Computed values

berdesinskiite (TiV₂O₅)
functional: r2SCAN meta-GGA
formation enthalpy: -2.9 eV/atom